DFT results

Calculations on Gd2Y3Sc27O48 (R-3) with DFT-r2SCAN yield a shear modulus of 81 GPa and a Young's modulus of 211 GPa.
With r2SCAN+rVV10, we obtain for MgSnN2 (Pna21) a density of 5.13 g/cm³, an energy above competing phases of -141 meV/atom and a cohesive energy of 4.28 eV/atom.